Simulation summary

r2SCAN run on AgCu4Pt3O8 (space group No. 10) finished: shear modulus = 39 GPa, elastic modulus = 109 GPa
r2SCAN run on Nd2Ni2Sn (space group No. 71) finished: shear modulus = 26 GPa, elastic modulus = 72 GPa